First-principles data

Crystal & Symmetry & Case & Functional & Remark & Result \\
\hline
tetragonal iridium(IV) oxide & P4$_2$/mnm, #136 & Ga atom occupying an Ir lattice site (GaIr) & PBEsol on r²SCAN geometries & not checked against measurements & solution energy (against bulk Ga and bulk Ir) -2.65 eV \\
orthorhombic zirconium disilicide & Cmcm, #63 & Rh atom occupying a Zr lattice site (RhZr), element-rich limits at μ$_i$ = μ$_i$(pure element) or where a vacancy formation energy reaches zero, other compounds neglected & optB86b-vdW on r²SCAN geometries & not checked against measurements & solution energy (Zr-rich, Rh from bulk Rh) 2.16 eV; solution energy (Si-rich, Rh from bulk Rh) 0.15 eV \\
TiSi2 & Fddd & I trapped at a vacancy of Si, I next to 5 Ti and 9 Si, including the vacancy's formation, I taken from I2 gas, removed Si referred to the pure element & RPBE on rescaled r²SCAN geometries & not checked against measurements & solution energy (without zero-point energy) 2.90 eV; solution energy (with zero-point energy from r2SCAN) 2.93 eV \\
orthorhombic rhodium monosilicide & Pnma, #62 & Mg atom occupying a Rh lattice site (MgRh) & r²SCAN & not checked against measurements & solution energy (against bulk Mg and bulk Rh) 2.07 eV \\
an extra Pt atom in amorphous InGaZnO4 & - & charge +4, Fermi level at mid-gap, mean over cells' lowest sites & r²SCAN & not checked against measurements; a learned potential made the glass & solution energy (against bulk Pt) 1.52 eV; solution energy (against a free Pt atom) -4.15 eV \\
CoAl & Pm-3m & Ar trapped at a vacancy of Al, Ar next to 8 Co and 6 Al, including the vacancy's formation, Ar taken from Ar gas, removed Al referred to the pure element & r²SCAN+rVV10 on rescaled r²SCAN geometries & not checked against measurements; run without spin, though r2SCAN would give the crystal moments & solution energy (without zero-point energy) 10.16 eV; solution energy (with zero-point energy from r2SCAN) 10.19 eV \\
interstitial Pt in amorphous Ta$_2$N & - & largest interstitial voids as initial sites, relaxed, arithmetic mean over sites & PBEsol on r²SCAN geometries & not checked against measurements; a learned potential made the glass; an estimate, as the glass settled further at some sites & solution energy (against bulk Pt) -0.83 eV \\
cubic wolfram & Pm$\bar{3}$n, #223 & substitutional Li dopant (LiW), most favorable crystallographically distinct site & PBEsol on r²SCAN geometries & not checked against measurements & solution energy (against bulk Li) 2.06 eV \\